Calculated properties

trirutile lithium hexafluorogermanate
functional: r2SCAN
ΔEf: -3.0 eV/atom

Ca6PtO8 (space group Fm-3m)
functional: r2SCAN
ΔEf: -2.8 eV/atom

KCuTe (space group P63/mmc)
functional: r²SCAN+rVV10
ΔEf: -0.7 eV/atom

AlSiP (space group R3m)
functional: r2SCAN
ΔEf: -0.4 eV/atom

CsYbCoS3 (space group Cmcm)
functional: r²SCAN+rVV10
ΔEf: -1.5 eV/atom

lead aluminate (space group Ama2)
functional: r2SCAN
ΔEf: -2.7 eV/atom

Ba3Al4O9 (space group P-1)
functional: r2SCAN
ΔEf: -3.3 eV/atom

Na3VOS3 (space group Cmc21)
functional: r2SCAN
ΔEf: -1.6 eV/atom

AlSiSe3 (space group P-31m)
functional: r²SCAN+rVV10
ΔEf: -0.7 eV/atom

Cs2MnF5 (space group P4/mmm)
functional: r²SCAN+U
ΔEf: -3.0 eV/atom

CeNiGe (space group P63/mmc)
functional: r2SCAN
ΔEf: -0.7 eV/atom

Sr3CoN3 (space group P63/m)
functional: r2SCAN
ΔEf: -0.7 eV/atom

copper uranate (space group P21/c)
functional: r2SCAN
ΔEf: -2.4 eV/atom

RbSn2Br5 (space group I4/mcm)
functional: r²SCAN+rVV10
ΔEf: -1.2 eV/atom

sodium hexachlororhodate(III) (space group P-31c)
functional: r2SCAN
ΔEf: -1.6 eV/atom
experiment: Na3RhCl6 (phase not stated): formation enthalpy -1555.2 kJ/mol, or -1.6119 eV/atom

monoclinic ferroelectric tin thiohypodiphosphate
functional: r²SCAN+rVV10
ΔEf: -0.4 eV/atom

rhombohedral Ba2BiTaO6
functional: r2SCAN
ΔEf: -2.8 eV/atom

dimanganese arsenide (space group Pm)
functional: r2SCAN
ΔEf: -0.3 eV/atom

Mn(OH)Cl (space group Pnma)
functional: r²SCAN+U+rVV10
ΔEf: -1.6 eV/atom

Mg5NiO6 (space group C2/m)
functional: r²SCAN+U
ΔEf: -2.8 eV/atom

SbO2 (space group Pna21)
functional: r2SCAN
ΔEf: -1.5 eV/atom
experiment: formation enthalpy -214 kcal/mol for Sb2O4, or -1.55 eV/atom (orthorhombic, 298 K)

Ba3SrTa2O9 (space group P63/mmc)
functional: r2SCAN
ΔEf: -3.3 eV/atom

LaInPO (space group R-3m)
functional: r2SCAN
ΔEf: -2.1 eV/atom

GeNb2O6 (space group C2/c)
functional: r2SCAN
ΔEf: -2.5 eV/atom